Computed values

RPBE//rev-vdW-DF2 run on the reaction Ru(Me-amd)* + H* → Ru* + HMe-amd* on Ru(10-11), HMe-amd: N,N'-dimethylacetamidine, Me-amd: N,N'-dimethylacetamidinate (remark: this method puts whole depositions too far uphill) finished: ΔE of reaction with adsorbates at infinite separation = -0.09 eV
rev-vdW-DF2 run on dissociation of adsorbed cyclo[CH(O)CHCHCHCH] into cyclo[CCHCH(O)CHCH]* and H* on Ir(211) (remark: not checked against measurements) finished: ΔE of reaction with adsorbates at infinite separation = 0.39 eV